Simulation summary

Q: What does HSEsol give for Ag2ZnSnTe2S2 (Fmm2)?
A: The static εr is 11.2.

Task: estimate the r2SCAN+rVV10 result for NaBi3S5 (C2/m, #12).
Answer: static εr 79.0

Q: What does DFT-r2SCAN give for cation-ordered orthorhombic zinc titanium nitride?
A: The static εr is 14.8.

Q: What does r2SCAN+U, with HSE06's ε∞ give for Ti7O13 (P-1, #2)?
A: The static εr is 41.8.

Task: estimate the DFT-r2SCAN result for NaCa2AlSe4 (Pmn21, #31).
Answer: static εr 10.9

Task: estimate the DFT-r2SCAN result for Mg6Hf2N6ClF (Fm-3m, #225).
Answer: static εr 43.5

In the lab, LiVO3 (C2/c) shows a static permittivity of 20 (single crystal, along c).
Q: What does DFT-r2SCAN give for lithium metavanadate (R3c, #161)?
A: The static εr is 19.1.

When SiO2 (amorphous, quartz glass) is measured, the static permittivity is 3.8.
Task: estimate the DFT-r2SCAN result for coesite (SiO2) (C2/c).
Answer: static εr 5.1

Task: estimate the DFT-r2SCAN result for AcAl2N3 (Cmc21).
Answer: static εr 23.0

Q: What does DFT-r2SCAN give for B2P2O7F2 (P-3)?
A: The static εr is 4.6.

Q: What does HSEsol give for ZnGaAlSiAs4 (I-4, #82)?
A: The static εr is 11.6.

Task: estimate the HSEsol result for CsLuCdSe3 (Cmcm).
Answer: static εr 11.8

Q: What does r2SCAN+U give for Sr2RhVO6 (I4/m, #87)?
A: The static εr is 53.0.

Q: What does r2SCAN0 give for Rb2HfO3 (Pnma, #62)?
A: The static εr is 5.9.

Task: estimate the r2SCAN, with HSE06's ε∞ result for NiNbVO6 (C2/m, #12).
Answer: static εr 25.2

Task: estimate the DFT-r2SCAN result for zinc metasilicate (Pnma, #62).
Answer: static εr 19.4

Q: What does r2SCAN, with HSE06's ε∞ give for Sc6IrO12 (R-3, #148)?
A: The static εr is 24.3.

Task: estimate the r2SCANh result for CaTaNbO6 (P3, #143).
Answer: static εr 19.0

Q: What does r2SCAN+U, with HSE06's ε∞ give for V2WO6 (P42/mnm)?
A: The static εr is 200.0.

Task: estimate the r2SCANh result for RbHf6(CN2)2F21 (C2/m).
Answer: static εr 7.7

Q: What does PBE0 give for SrBrF3 (P-6m2, #187)?
A: The static εr is 15.4.

Task: estimate the HSE06+D3 result for Bi2Te2Se (R-3m, #166).
Answer: static εr 69.1

Q: What does r2SCANh give for BaTaNbO6 (P-1, #2)?
A: The static εr is 15.9.

Q: What does r2SCANh give for hafnium germanate (Cmcm, #63)?
A: The static εr is 15.0.

When GaSe (phase not stated) is measured, the static permittivity is 10.6 (in the basal plane).
Task: estimate the r2SCANh result for GaSe (Pnnm).
Answer: static εr 10.8

Measurements on CaGa2O4 (phase not stated) find a static permittivity of 10.6 (ceramic, microwave frequency, sintered at 1275 C).
Q: What does r2SCANh give for calcium gallate (Pna21, #33)?
A: The static εr is 11.2.

Task: estimate the DFT-HSE06 result for KN3H (P1).
Answer: static εr 5.9

Q: What does r2SCAN+U, with HSE06's ε∞ give for BiCoO(PO4) (P21/c)?
A: The static εr is 13.5.

Task: estimate the DFT-r2SCAN result for Ca2Al2O5 (Ima2).
Answer: static εr 11.6

Task: estimate the r2SCANh result for CdGa12P12S (R3, #146).
Answer: static εr 11.0

Task: estimate the r2SCAN0 result for CaHgO2 (Cmcm, #63).
Answer: static εr 5.5

In experiments on MgWO4 (P2/c), the static permittivity is 18 (298 K, eps11 component, 5-500 kHz).
Q: What does r2SCAN+U give for MgWO4 (P-1)?
A: The static εr is 14.3.